r2SCAN run on Ca5Ga2Bi intermetallic (I4/mcm, no. 140) finished: D_calc = 3.80 g/cc, ΔE vs. competing phases = -5 meV/atom, crystal binding energy relative to isolated atoms = 2.95 eV/atom, D(E_F) = 0.43 per eV per atom